With r²SCAN+D3(BJ), we obtain for the (10-10) surface of In3Se in R-3m (3.4 Å film) (remark: doubtful: it includes the strain energy of another functional's geometry) an E<sub>surf</sub> of 0.5 J/m^2.
With MACE-MPA-0 (machine-learned potential), we obtain for a (10-11)-oriented surface of alpha-quartz GeO<sub>2</sub> in No. 152 (13.8 Å slab) an E<sub>surf</sub> of 1.2 J/m^2.
With r²SCAN, we obtain for a (110)-oriented surface of Be1 Ge1 Sb2 in No. 122 (10.3 Å slab) an E<sub>surf</sub> of 0.8 J/m^2.
Calculations on a (100)-oriented surface of Pt-Cu compound Pt<sub>3</sub>Cu<sub>4</sub> in No. 139 (4.1 Å slab) with r²SCAN yield an E<sub>surf</sub> of 2.0 J/m^2.
With MACE-MPA-0 (machine-learned potential), we obtain for the (0001) surface of Zr3In in P63/mmc (10.3 Å film) an E<sub>surf</sub> of 1.4 J/m^2.
With PBEsol, we obtain for a (100)-oriented surface of HfNi<sub>2</sub>Si<sub>2</sub> (hafnium nickel silicide) in No. 129 (3.7 Å slab) an E<sub>surf</sub> of 2.1 J/m^2.
With PET-OMAD-S (machine-learned potential), we obtain for a (110)-oriented surface of Lu-Zn compound LuZn<sub>2</sub> in No. 74 (9.1 Å slab) an E<sub>surf</sub> of 1.4 J/m^2.
Calculations on a (010)-oriented surface of Pd-Au-Zn compound Pd<sub>6</sub>AuZn<sub>2</sub> in No. 69 (10.9 Å slab) with MACE-MPA-0 (machine-learned potential) yield an E<sub>surf</sub> of 1.5 J/m^2.
Calculations on a (100)-oriented surface of Au-Cu-Ni-Sn compound AuCu<sub>2</sub>NiSn<sub>2</sub> in No. 12 (13.0 Å slab) with vdW-DF2 (remark: doubtful: it includes the strain energy of another functional's geometry) yield an E<sub>surf</sub> of 0.3 J/m^2.
Calculations on a (100)-oriented surface of Y<sub>4</sub>InSe<sub>3</sub> (yttrium indium selenide) in No. 139 (8.7 Å slab) with r²SCAN+rVV10 yield an E<sub>surf</sub> of 0.8 J/m^2.
With PET-OMAD-S (machine-learned potential), we obtain for the (11-20) surface of MgPbSnSe3 in P3m1 (4.1 Å film) an E<sub>surf</sub> of 0.2 J/m^2.
Calculations on the (11-20) surface of VHfNbC3 in P3m1 (9.4 Å film) with HSE12s (remark: doubtful: it includes the strain energy of another functional's geometry) yield an E<sub>surf</sub> of 3.4 J/m^2.
Calculations on the (101) surface of Nb5VW4 in P4/mmm (12.5 Å film) with HISS (remark: doubtful: it includes the strain energy of another functional's geometry) yield an E<sub>surf</sub> of 3.4 J/m^2.
With HSE06, we obtain for the (0001) surface of Ni3AuBi8 in R-3 (11.2 Å film) (remark: doubtful: it includes the strain energy of another functional's geometry) an E<sub>surf</sub> of 0.8 J/m^2.
Calculations on the (110) surface of SrLaAgIn in F-43m (11.0 Å film) with HSEsol+SOC (remark: doubtful: it includes the strain energy of another functional's geometry) yield an E<sub>surf</sub> of 0.7 J/m^2.
With MACE-MPA-0 (machine-learned potential), we obtain for a (001)-oriented surface of Sr-Pt-Ga compound SrPt<sub>4</sub>Ga<sub>2</sub> in No. 136 (10.0 Å slab) an E<sub>surf</sub> of 1.3 J/m^2.
With PET-MAD-S 1.6 (machine-learned potential), we obtain for a (100)-oriented surface of Mg<sub>2</sub>C<sub>3</sub> (magnesium carbide) in No. 12 (18.6 Å slab) an E<sub>surf</sub> of 1.7 J/m^2.
Calculations on a (010)-oriented surface of RbSnCl<sub>3</sub> (rubidium tin chloride) in No. 38 (7.6 Å slab) with MS0 (remark: doubtful: it includes the strain energy of another functional's geometry) yield an E<sub>surf</sub> of 0.0 J/m^2.
With HSE06, we obtain for a (010)-oriented surface of laurionite-type SrHOI (6.3 Å slab) an E<sub>surf</sub> of 0.5 J/m^2.
Calculations on the (001) surface of CaPtP in P213 (9.3 Å film) with r²SCAN+SOC yield an E<sub>surf</sub> of 1.1 J/m^2.
Calculations on the (100) surface of Sr2ZnPAs in P21/m (21.1 Å film) with r²SCAN+rVV10 yield an E<sub>surf</sub> of 0.5 J/m^2.
With HSE06, we obtain for a (11-20)-oriented surface of CsZnInCl<sub>6</sub> (cesium zinc indium chloride) in No. 149 (12.9 Å slab) an E<sub>surf</sub> of 0.1 J/m^2.
Calculations on a (110)-oriented surface of Ti-Ta-Ni compound Ti<sub>2</sub>TaNi in No. 123 (6.3 Å slab) with PBEsol yield an E<sub>surf</sub> of 2.3 J/m^2.
Calculations on the (110) surface of Co2Ni3As2 in Ibam (10.0 Å film) with HSE06 (remark: doubtful: it includes the strain energy of another functional's geometry) yield an E<sub>surf</sub> of 1.6 J/m^2.